DFT results

When neutral V_Au (next to 9 Au and 3 Sn) in Au5Sn [#155] (Au-rich case, periodic cell with 24 atoms) is calculated with PET-MAD-S 1.6 (machine-learned potential), the defect formation enthalpy ΔHf is 0.20 eV.
We ran r2SCAN meta-GGA on neutral Hf_Si (next to 6 Hf and 2 Si) in ZrSi2-type HfSi2 (Si-rich case, periodic cell with 30 atoms) and found that its defect formation enthalpy ΔHf is 2.82 eV.
We ran rev-vdW-DF2 on neutral V_Si (site 1 of 4) in TiNbSi4 [#38] (30-atom cell, μi = μi(pure element)) (remark: doubtful: it includes the strain energy of another functional's geometry) and found that its defect formation enthalpy ΔHf is -0.32 eV.
When neutral V_Se (site 3 of 6) in HfTaSe3Te [#6] (24-atom cell, μi = μi(pure element)) is calculated with PBE+D3(BJ), the defect formation enthalpy ΔHf is 3.41 eV.